Simulation summary

Compound  Symmetry  Case  Theory  Remark  Result
glassy In<sub>2</sub>O<sub>3</sub>  -  O atom (bonded to 4 In; 2.98 Å from the defect) at an O vacancy (charge +2; the missing O was bonded to 4 In; nearest metals In at 2.3 Å, In at 2.5 Å, In at 2.5 Å, In at 2.7 Å and In at 3.7 Å)  HSE06 on r²SCAN geometries  such values missed their lab check; a learned potential made the glass  NQCC C_Q for ¹⁷O 1.99 MHz
hexagonal lanthanum(III) oxide  -  Ti-for-La substitution, total magnetic moment 1 μB for q = +2 and 0 μB for q = +1  DD-r²SCAN  the host also self-traps holes; such barriers missed their lab check, and real ones can be far lower  E<sub>b</sub> (Marcus), hole capture, q = +1 0.00 eV
Ge  Fd-3m  interstitial Co at the 90° Shockley partial, Burgers vector 1/6⟨112⟩, line along ⟨110⟩, glide plane (111), core structure: glide set, with the double-period reconstruction, one defect per 16.1 Å of line  DFT-r2SCAN  -  d<sub>NN</sub>(Co) at the dislocation core, q = -1 2.25 Å; Löwdin charge on Co at the dislocation core in charge state -1 0.71 e; local magnetic moment of Co at the dislocation core, charge state -1 (Hirshfeld partitioning) 1.70 μ_B; distance of the lowest-energy site from the dislocation core centre, charge state -1 4.2 Å; excess Voronoi volume, in the undecorated dislocation core, of the lowest-energy site for defect charge -1 2.2 %
gallium(III) nitride  -  B–P complex (B<sub>Ga</sub>–P<sub>N</sub>), charge 0, Cs symmetry, local vibrational mode: the 7th highest of 7, mostly of atoms other than the defect's B, in a phonon gap  DFT-r2SCAN  its lab check passed, but had no case like this  harmonic vibrational frequency shift on substituting ¹⁰B for the defect's ¹¹B 1.4 cm-1
added Rh atom in a-La<sub>2</sub>O<sub>3</sub>  -  ground-state site in each structural model, averaged over models  r²SCAN+rVV10 on r²SCAN geometries  not checked against measurements; a learned potential made the glass  (2+/3+) defect level above the top of the valence band 0.77 eV; (+/2+) defect level above the top of the valence band 1.29 eV; (-/+) defect level above the top of the valence band 2.37 eV
product complex of the gas-phase protolysis PtF6 + (CH3)2NNH2 → Pt(CH3N(CH3)NH)F5 + HF  -  spin triplet  r²SCAN-D4//ωB97X-D3(BJ)  not checked against measurements; strong spin-orbit coupling is left out  enthalpy minus the summed enthalpies of the isolated reactants, all at 298 K -339.4 kJ mol⁻¹
hydrogenated amorphous SiCN with 21 atomic percent hydrogen (simulated as Si<sub>46</sub>N<sub>32</sub>C<sub>26</sub>H<sub>28</sub>)  -  reaction Si-H + H2 → Si-H + H2 of one molecule with one Si-H bond, scissile bond 1.47 Å, one site picked for a low-lying TS, Si reaction center bound to 1 H, 2 N and 1 C, departing H bound to 1 Si  r²SCAN on r²SCAN+rVV10 geometries  the same calculation in r2SCAN+rVV10 missed its lab check on reaction energies; the glass is a bond-switching model; this glass's gap and easiest reactions may be those of defects; an exchange, so it measures only a rearrangement of the glass  E(reacted glass) + E(gas-phase by-product) − E(pristine glass) − E(gas-phase reactant) 0.00 eV
pristine W(110)  -  Cl atom (in ClOW; bonded to W, and to W of the surface) of reacted WOCl4 (split into ClOW (on W) and 3 × Cl (on W)), at a coverage of 0.88/nm²  PBEsol ΔSCF on r²SCAN+rVV10 geometries  its lab check passed, but had no case like this; other products may be lower  Cl 2p3/2 BE (vs. E<sub>F</sub>, one-point calibration to experiment) 199.06 eV
β-trisilicon tetranitride  P6<sub>3</sub>/m, no. 176  Hg-for-Si substitution, charge -1, spin 1/2, about Cs symmetry, nucleus: N with 3 Si at 1.73 to 1.74 Å, 2.58 Å from the atom with the most spin  r²SCAN on HSE06 geometries  -  C<sub>Q</sub>(¹⁴N) -1.79 MHz; site spin magnetisation (Voronoi-cell integration) 0.081 electrons
reaction NiCp(NO)* → Ni(Cp)* + NO* on Si-terminated NiSi2(111) precovered with 7.8 H per nm²  -  1.15 nm² surface supercell  harmonic transition-state theory on RPBE//rev-vdW-DF2  the layer rearranges into a higher form than its reference, and a lower one may exist; may be too fast, as any rise to the separated fragments isn't counted  log10 of the probability of reaction per impinging gas molecule at 300 °C, provided the layer does not block it -18.9
extra Bi atom in porous OSG (SiCOH) with CH3:Si = 2:3  -  defect charge -1, energetically preferred site of each cell, arithmetic mean over cells  DFT-r2SCAN  this method missed its lab check; the glass is a bond-switching model  distance between Bi and the closest atom 2.32 Å
HI adsorbed on the (0001) face of ruthenium with an existing adlayer of 1.9 EtCp/nm²  -  1.59 nm² surface supercell  RPBE//rev-vdW-DF2  the same calculation in rev-vdW-DF2 missed its lab check on clean surfaces  adsorption energy (negative values indicate binding) 0.14 eV
amorphous In-Zn-O with In:Zn = 1:2  -  O atom (of a hydroxyl; neighbours Zn at 1.96 Å (which has 4 O), Zn at 2.18 Å (5 O), In at 2.28 Å (6 O); H at 1.000 Å; 1.0 Å from the defect) at interstitial H (charge -1; as a hydroxyl; nearest metals Zn at 2.5 Å, Zn at 2.7 Å, In at 2.8 Å, Zn at 2.8 Å and In at 3.1 Å)  DFT-r2SCAN  not checked against measurements; a learned potential made the glass; it may ionize in a larger cell; metals trap two of the electrons, and in HSE06 such forms are almost never as stable as charge +1; includes a lasting rearrangement of the glass; without the cell's charged background, about 0.2 eV higher per unit of positive charge; with the core hole its sign may differ  O 1s binding energy shift in the initial-state approximation, relative to the O mean in the pristine film 0.55 eV; initial-state O 1s core-level binding energy shift relative to the same atom in the defect-free structure 0.17 eV
ruthenium monoaluminide  Pm-3m, no. 221  Re dissolved, rich limits from the elemental reference phases or the onset of spontaneous vacancy formation, neglecting secondary compound phases  RPBE on r²SCAN geometries  the same calculation in r2SCAN missed its lab check; this route is in doubt  equilibrium activation energy Q for diffusion via Ru vacancies in the Ru-rich limit, measured from its lowest-energy site 5.15 eV; equilibrium activation energy Q for diffusion via Al vacancies in the Ru-rich limit, measured from its lowest-energy site 6.46 eV; equilibrium activation energy Q for diffusion via Ru vacancies in the Al-rich limit, measured from its lowest-energy site 2.34 eV; equilibrium activation energy Q for diffusion via Al vacancies in the Al-rich limit, measured from its lowest-energy site 8.73 eV
fluorinated wurtzite ZnO(10-10), with 11.9 F per nm²  -  surface Zn atom (bonded to 3 F and O, and to O of the adsorbate; 1.3 Å below the adsorbate-free surface's top heavy atom) beside reacted hexafluoroacetylacetone (enol) (split into C5HF6O2 (on Zn) and H (on O)), coverage 0.75 per nm²  PBEsol ΔSCF on r²SCAN+rVV10 geometries  its lab check passed, but had no case like this; the surface is metastable, as it has a lower form; other products may be lower  Zn 2p3/2 core-level shift with respect to the substrate line 0.33 eV
monoclinic zirconium oxide  P2<sub>1</sub>/c, no. 14  Ga–N complex (Ga<sub>Zr</sub>–N<sub>O</sub>), charge +3, spin 1/2, on the O site with 3 Zr at a mean 2.09 Å, about C1 symmetry, nucleus: O with 1 N at 1.35 Å and 2 Zr at 2.19 to 2.31 Å, 1.35 Å from the atom with the most spin  DFT-HSE06  -  net p-electron spin within the atom's projector augmented-wave sphere 0.085 electrons
beta-gallia  -  Sn–Zn complex (Sn<sub>Ga</sub>–Zn<sub>Ga</sub>), charge +1, spin 1/2, on the Ga site with 4 O at a mean 1.84 Å and the Ga site with 6 O at a mean 2.00 Å, about Cs symmetry, nucleus: Ga with 6 O at 1.88 to 2.10 Å, 4.36 Å from the atom with the most spin, mean of 2 alike  DD-PBE0 on HSE06 geometries  -  site spin magnetisation (Voronoi-cell integration) 0.000 electrons
praseodymium-doped ZrO<sub>2</sub>, antipolar orthorhombic phase (Pbca), 12.5% of cation sites doped, 3.12% of oxygen sites vacant as compensation  -  fully relaxed, single Zr<sub>28</sub>Pr<sub>4</sub>O<sub>62</sub> SQS  HSE06 on r²SCAN+rVV10 geometries  not checked against measurements; the polar phase is strongly distorted  relative energy (polar Pca2_1 phase = 0) 8.4 meV per formula unit
boron in place of an titanium atom in amorphous Ti<sub>42</sub>Si<sub>8</sub>N<sub>50</sub>  -  averaged over sites  PBEsol on r²SCAN geometries  not checked against measurements; a learned potential made the glass; some hops don't start from their lowest state; sites were chosen for an easy hop of the host's atom  jump barrier into an adjacent titanium vacancy 0.53 eV
aqueous In-O scission with HF as the etching species (In(OH)F(H<sub>2</sub>O)-OIn(OH)<sub>2</sub>(H<sub>2</sub>O) cluster for In<sub>2</sub>O<sub>3</sub>)  -  microsolvated by 3 extra waters, 1 mol/L etchant, metal binds the entering ligand first  PBE0-D3(BJ)/SMD//B3LYP-D4  this method missed its lab check; the metal has fewer neighbors than in many solids, so may react far more easily than its film; the metal may hold too few waters; ωB97M-V's barriers on metals are below measured ones; forms with a further bridge, which can be much lower, were left out  activation free energy at 25 °C (largest rise from the reactants or any earlier minimum) 42.5 kJ mol⁻¹; decadic logarithm of the Eyring–Polanyi rate per bond in s⁻¹ at 25 °C with etchant at 1 mol dm⁻³ 5.3
amorphous SiO<sub>2</sub> with a surface fluorine density of 4.1 nm⁻²  -  C atom (bonded to 3 H and C; one of 6 alike) of intact adsorbed Mo(NtBu)2(NMe2)2, at a coverage of 0.69/nm²  HSE06 ΔSCF on r²SCAN+rVV10 geometries  not checked against measurements; one small patch, and a learned potential made the glass; the surface is metastable, as it has a lower form  core-level C 1s binding-energy shift (relative to C bonded to 3 H and C in gaseous Mo(NtBu)2(NMe2)2) 0.78 eV
HfZrO4  Pc  La on Zr's site next to a vacancy of O, on the O site with 1 Hf + 2 Zr neighbours at a mean 2.11 Å, net spin 0 μB at charge -1 and 1 μB at charge -2  HISS  one charge is never the lowest (negative U); the host also self-traps holes; such values missed their lab check  spectral width of the emission at T = 0 K (h⁺ capture, initial q = -2) 0.51 eV
gaseous AlMe2(NMe2)  -  name: (dimethylamido)dimethylaluminium  binary-encounter-Bethe (BEB) theory on Hartree-Fock orbitals with an ωB97M-V threshold  this method missed its lab check  maximum of the total ionization cross section σ<sub>ion</sub>(E) for electron collisions 16.9 Å²
4H-SiC (P63mc) with Be on 2.78% of the Si sites (1.3×10²¹ cm⁻³)  -  periodic array of neutral dopants, site beside 4 C (hexagonal), at the undoped r2SCAN lattice, site symmetry 3m, no spin-orbit coupling  HSE06 on r²SCAN geometries  not checked against measurements; another form is close in energy, and other methods may prefer it; unreliable, as the coarse k-mesh may polarize the carriers falsely; its carriers are neither clearly free nor bound  M<sub>tot</sub> per dopant 0.50 μ_B; Be magnetic moment 0.04 μ_B; magnetic moment μ<sub>NN</sub> on the neighbors of Be 0.25 μ_B
a-InGaZnO (In:Ga:Zn = 1:1:2)  -  H atom (of a hydroxyl; nearest O at 0.988 and 1.76 Å; its O has Zn at 2.08 Å (which has 4 O), Zn at 2.11 Å (4 O), In at 2.13 Å (5 O)) at interstitial H (charge +1; as a hydroxyl; nearest metals Zn at 2.4 Å, Zn at 2.6 Å, Ga at 2.6 Å, In at 2.8 Å and Ga at 2.8 Å)  DFT-r2SCAN  such values missed their lab check, which had only other elements; a learned potential made the glass  C_Q (e²qQ/h) of ²H 0.223 MHz; quadrupolar asymmetry parameter η<sub>Q</sub> 0.04
OsSi  Pm-3m  O on Si's site  RPBE  not checked against measurements; only metastable, as the same atoms are lower as a pair  relative formation energy of O (most stable site = 0) under extreme Os-rich conditions, at which a native defect forms at no energy cost 0.07 eV
2H-MoTe2 (P63/mmc) with S on 1% of the Te sites (2.6×10²⁰ cm⁻³)  -  bulk layered crystal, periodic array of neutral dopants, at the undoped r2SCAN+rVV10 lattice, no spin-orbit coupling  r²SCAN on r²SCAN+rVV10 geometries  not checked against measurements  E<sub>c</sub>(K) − E<sub>CBM</sub> in the undoped host 0.138 eV; doping-induced change in the separation of the K conduction valley from the CB minimum -0.018 eV; E<sub>v</sub> − E<sub>v</sub>,K (undoped host) 0.071 eV; shift on doping of the K hole-valley depth below the valence band maximum 0.014 eV
P_In near the Al<sub>2</sub>O<sub>3</sub>/In-terminated InP(001) interface  -  interface 1, upper (001) surface of InP, cation-terminated, adjoining Al<sub>2</sub>O<sub>3</sub>: site 0.9 Å within InP, bonded to 2 O + 2 P  DFT-HSE06  one site in one model; a metastable level; includes a wider rearrangement of the stack; a charge may be bound only by the small cell; this method missed its lab check  +1/0 trap level above the InP valence band edge 0.76 eV; energy from the +1/0 defect transition level up to the InP CBM 0.56 eV; +1/0 trap level above the valence band edge of amorphous Al<sub>2</sub>O<sub>3</sub> 2.48 eV; conduction band minimum of amorphous Al<sub>2</sub>O<sub>3</sub> minus the (+1/0) charge transition level 2.96 eV
4H-SiC(11-20) with an overlayer of SiO<sub>2</sub>  -  Si on C's site (charge +4; 2.4 Å into the 4H-SiC from the interface; nearest its centre are Si at 0.0 Å, C at 1.9 Å and C at 1.9 Å) in a stack  PBEsol on HSE06 geometries  atoms' shifts narrowly missed their lab check; one small model of the interface; includes a wider rearrangement of the stack; atoms move off their sites  initial-state Si 2p binding-energy shift caused by the defect (one atom 3.1 Å from the defect's centre, the 6th highest in value of 7 sorts there) 1.25 eV; initial-state Si 2p binding-energy shift caused by the defect (one atom 3.1 Å from the defect's centre, the 5th highest in value of 7 sorts there) 1.41 eV; initial-state Si 2p binding-energy shift caused by the defect (one atom 3.1 Å from the defect's centre, the 4th highest in value of 7 sorts there) 1.65 eV; mean defect-induced initial-state ΔE<sub>B</sub>(Si 2p) over 2 atoms 3.1 Å from the defect's centre (3rd highest of 7 groups there) 1.86 eV; defect-induced Si 2p XPS binding energy shift in the initial-state approximation for an atom located 3.1 Å from the center of the defect, ranked 2nd of the 7 types there in descending order of value 1.91 eV; initial-state ΔBE(Si 2p) due to the defect (single atom, highest ΔBE of 7 site types 3.1 Å from defect center) 2.31 eV
hafnium diboride  P6/mmm, no. 191  vacancy-mediated Sn diffusion, replacing hafnium, with a hafnium-site vacancy as its partner  PBEsol on r²SCAN geometries  not checked against measurements; an upper bound; activation energies built on it missed their lab check  migration barrier within the (001) plane 5.80 eV; upper bound on the migration barrier for three-dimensional diffusion 9.38 eV; E<sub>saddle</sub>,max (solute hops) − E<sub>min</sub> (solute–vacancy pair) 0.82 eV
hydrogen-terminated (100) surface of Si<sub>0.5</sub>Ge<sub>0.5</sub> (2×1 reconstruction, one H per dimer atom)  -  reaction Si-H* + Si2Cl6 → Si-Si(SiCl3)Cl2* + HCl (ligand exchange on a hydrogen-ended surface; SiCl3 = trichlorosilyl), surface cell area 1.22 nm²  transition-state theory on r²SCAN+rVV10  not checked against measurements; one random arrangement of the alloy  common logarithm of the rate constant in s⁻¹ for the adsorbed reactant to cross the barrier at 300 °C -2.6; common logarithm of the rate constant in s⁻¹ for the adsorbed reactant to cross the barrier at 400 °C -0.2
a-InGaZnO (In:Ga:Zn = 1:3:6)  -  O atom (bonded to 1 Ga and 3 Zn; 3.37 Å from the defect) at interstitial H (charge -1; as a hydroxyl; nearest metals Zn at 2.4 Å, Ga at 2.4 Å, Zn at 2.5 Å, Zn at 2.6 Å and Ga at 2.6 Å)  HSE06 on r²SCAN geometries  such values missed their lab check; a learned potential made the glass; metals trap two of the electrons, and in HSE06 such forms are almost never as stable as charge +1; includes a lasting rearrangement of the glass  NQCC C_Q for ¹⁷O 2.83 MHz